rSCAN gives an ordered GaAs0.5P0.5(010) slab (space group Cm) (5.9 Å film) an ionization potential of 5.75 eV. LDA predicts that an YScInN3(110) slab (space group I4mm) (9.4 Å film) has an ionization potential of 4.06 eV.